Computed values

r2SCAN predicts that LiZrGa (P4/nmm) has a half-Heusler (C1_b) relative energy E_rel of 289 meV/atom.